Simulation summary

crystal; system; theory; remark; initial-state contribution to the O 1s binding energy shift from the average over O atoms in the defect-free film [eV]; initial-state O 1s core-level binding energy shift relative to the same atom in the defect-free structure [eV]
low-density a-InGaZnO4 (ρ = 5.53 g/cm³); "O atom (bonded to 4 In; 3.12 Å from the defect) at interstitial H (charge -1; as H on metal; nearest metals Zn at 1.7 Å, In at 1.9 Å, Zn at 3.0 Å, Ga at 3.3 Å and Ga at 3.5 Å)"; r2SCAN; "not checked against measurements; a learned potential made the glass; usually not the lowest form at this charge; without the cell's charged background, about 0.2 eV higher per unit of positive charge; with the core hole its sign may differ"; 0.21; -0.03